compound  symmetry  system  theory  remark  result
V3Mo2  R-3m, #166  at 12 GPa  AM05  -  computed band gap 0.00 eV
NbMoCN  R3m, #160  at 10 GPa  r²SCAN  without LO-TO splitting  highest zone-center phonon 728 cm-1
Zr2TiMoN4  I4/mmm, #139  -  HSE06  doubtful: it includes the strain energy of another functional's geometry  formation energy -1.35 eV/atom
Ti6PtSn  Pm-3, #200  -  LDA  -  density of states within about 0.2 eV of the Fermi level 1.152 states/eV per atom